DFT results

[HSE12] VFeBi (space group P6_3/mmc) (remark: doubtful: the cell isn't fully relaxed): c44 = 19.35 GPa, largest on-site spin moment = 2.970 Bohr magnetons
[PET-MAD-S 1.6 (machine-learned potential)] Ag2CdSnBr6 (space group R3): modulus of rigidity (Hill average) = 6.63 GPa, Hill Young's modulus E_H = 18.68 GPa, c11 = 44.06 GPa, c12 = 29.33 GPa, c13 = 30.38 GPa, c33 = 41.55 GPa
[PBEsol+DMFT] CrPt5 (space group P4/mmm): largest persistent d-electron local moment in the paramagnet = 2.963 Bohr magnetons, highest instantaneous on-site magnetic moment of the d electrons = 3.340 Bohr magnetons
[PET-OMat-S (machine-learned potential)] Pt2Ag3 (space group R-3m): cell volume per atom = 16.6 Å^3/atom
[TASK] ordered In0.25Al0.75N (space group P3m1): theoretical energy gap = 2.35 eV
[r²SCAN-L] PtRhCuAl3 (space group Pmm2) (remark: doubtful: it includes the strain energy of another functional's geometry): formation energy = -0.41 eV/atom
[PBEsol] ScZn3GaS6 (space group R3m): modulus of rigidity (Hill average) = 27.92 GPa, Hill Young's modulus E_H = 74.05 GPa, c11 = 117.5 GPa, c12 = 52.44 GPa, c13 = 48.32 GPa, c33 = 106.9 GPa
[r2SCAN] Sn6SeTe5 (space group C2/m), at the lattice parameters of Pb6SeTe5: theoretical E_g^dir = 0.258 eV
[r²SCAN+rVV10] ZrHf2SSe5 (space group P3m1), pressure: 1 GPa: unit-cell edge length a = 3.728 Å, lattice constant c = 18.07 Å, mass density = 6.683 g cm⁻³, avg. NN distance r_NN = 2.641 Å, shortest center-to-vertex distance in the Hf coordination polyhedron = 2.660 Å, first-shell Hf bond distance (max.) = 2.660 Å
[r2SCAN] YVO4 (space group P4/nbm): formation energy = -3.22 eV/atom
[LDA] α-MoTe2, [11-20], [0001] shear strain component = +3.6%: strain energy E_s = 2.521 meV atom⁻¹, shear stress component = 0.907 GPa
[r2SCAN] ZrTiPd (space group I4mm): formation energy = -0.46 eV/atom
[r2SCAN] Rb2AsOF5 (space group I4mm), +1% biaxial strain in the (110) plane: strain component in the direction normal to (110) = -0.996 %
[PBEsol] InGa3AlN5 (space group Imm2): hole eff. mass (directional harmonic avg.) = 0.418 m0, modulus of rigidity (Hill average) = 91.69 GPa, Hill Young's modulus E_H = 234.8 GPa, VRH Poisson's ratio = 0.280, Vickers hardness predicted by an empirical model = 13.85 GPa
[PBEsol] Hg2Cu3S5 (space group R3m): electronic DOS in a window of about ±0.2 eV centered on the Fermi energy = 0.633 states/eV per atom
[SG4] TiZrC (space group R-3m): cell volume per atom = 14.8 Å^3/atom
[PBEsol] CsCuClI (space group Cmcm): ε_s = 6.9
[HSE06] Ga4P3N (space group Pm-3m): electronic DOS in a window of about ±0.4 eV centered on the Fermi energy = 0.369 states/eV per atom, maximum zone-centre phonon frequency ω_max of the modelled cell = 323.7 cm-1
[r²SCAN+SOC] LaZn5P (space group P4/mmm), at the lattice parameters of LaPd5P: electronic DOS in a window of about ±0.2 eV centered on the Fermi energy = 0.518 states/eV per atom
[optB88-vdW] BaMgSbH (space group P3m1): formation energy = -0.91 eV/atom
[r2SCAN] CuAu2Ag6Sn3 (space group C2/m): electronic DOS in a window of about ±0.4 eV centered on the Fermi energy = 0.299 states/eV per atom, modulus of rigidity (Hill average) = 20.45 GPa, Hill Young's modulus E_H = 57.37 GPa, maximum zone-centre phonon frequency ω_max of the modelled cell = 152.9 cm-1, VRH Poisson's ratio = 0.403, longitudinal acoustic velocity (polycrystalline average) = 3.374 km s⁻¹
[PBEsol] NbRhPtZn (space group F222) (remark: doubtful: it relaxed to a cell whose proportions differ from the given one's by over 8%): cell volume per atom = 14.6 Å^3/atom
[HSE06] Ti3Li (space group P4/mmm) (remark: without LO-TO splitting): highest phonon wavenumber at q = 0 (without LO–TO splitting) = 314 cm-1
[optB88-vdW] Au3GeBi2 (space group I4/mmm): cell volume per atom = 25.1 Å^3/atom
[PBEsol] SiCO4 (space group P1): m_e* = 0.62 m0
[DD-RSH-CAM] Lu2TaNbO8 (space group P2): theoretical energy gap = 6.41 eV
[r2SCAN] A15 Cr3Pt (space group Pm-3n): min. optical phonon freq. at Γ (imag. as negative) = 81.58 cm-1
[AM05] SrCaPdGa (space group Amm2): electronic DOS in a window of about ±0.2 eV centered on the Fermi energy = 0.617 states/eV per atom, Fermi velocity averaged over the Fermi surface = 4.442 10⁵ m/s
[r2SCAN] Cs2CaMgBi2 (space group P-4m2): min. optical phonon freq. at Γ (imag. as negative) = 43.79 cm-1, orientation-averaged phonon thermal conductivity at 300 K = 1.359 W m-1 K-1, κ_lat ⊥ c at 300 K = 1.687 W m-1 K-1, c-axis lattice thermal conductivity at 300 K = 0.701 W m-1 K-1, directionally averaged lattice thermal conductivity at 300 K without isotope scattering = 1.369 W m-1 K-1
[r2SCAN] ilmenite LiNbO3, -1% equibiaxial strain in (11-20): strain energy E_s = 1.126 meV atom⁻¹, average in-plane stress (tensile positive) = -1.649 GPa
[PBEsol] Sr2HfAlO6 (space group Fm-3m): cell volume per atom = 12.3 Å^3/atom
[MN12-SX] V3Co (space group Pm-3n): theoretical energy gap = 0.00 eV